Computed values

compound & space group & case & functional & remark & quasiparticle mass enhancement \\
\hline
TiTa2Si6 & C222 & - & PBEsol+DMFT & doubtful: differences from other cells or methods may come from unequal k-meshes, smearings or other settings & 1.035 \\
IrMo$_{2}$ & No. 139 & - & PBEsol+DMFT & doubtful: differences from other cells or methods may come from unequal k-meshes, smearings or other settings & 1.075 \\
infinite-layer NiLaO$_{2}$ & - & (100)-plane biaxial strain: -3% & PBEsol+DMFT & doubtful: the differences between the cells may be largely numerical noise or rounding & 9.049 \\